DFT results

collision theory for hard spheres 5 Å across predicts that the reaction of gaseous BHBr2 with BH3 to give two molecules of BH2Br (remark: not checked against measurements; no saddle was found, and the real rate may be far lower) has a log10 of an upper limit on the rate constant (cm³ molecule⁻¹ s⁻¹) at 100 °C in the high-pressure limit of -9.2, a log10 of an upper limit on the rate constant (cm³ molecule⁻¹ s⁻¹) at 200 °C in the high-pressure limit of -9.2, a log10 of an upper limit on the rate constant (cm³ molecule⁻¹ s⁻¹) at 300 °C in the high-pressure limit of -9.1 and a log10 of an upper limit on the rate constant (cm³ molecule⁻¹ s⁻¹) at 400 °C in the high-pressure limit of -9.1.
collision-limit rate theory on r2SCAN-D4//ωB97X-D3(BJ) predicts that the gas-phase protonolysis CoCl2 + (CH3)3CNH2 → Co((CH3)3CNH)Cl + HCl (remark: the same calculation in ωB97M-V missed its lab check on rates; no saddle was found, and the real rate may be far lower; the pair may be trapped as a complex) has a log10 of an upper limit on the rate constant (cm³ molecule⁻¹ s⁻¹) at 100 °C in the high-pressure limit of -19.3, a log10 of an upper limit on the rate constant (cm³ molecule⁻¹ s⁻¹) at 200 °C in the high-pressure limit of -17.3, a log10 of an upper limit on the rate constant (cm³ molecule⁻¹ s⁻¹) at 300 °C in the high-pressure limit of -15.9 and a log10 of an upper limit on the rate constant (cm³ molecule⁻¹ s⁻¹) at 400 °C in the high-pressure limit of -15.0.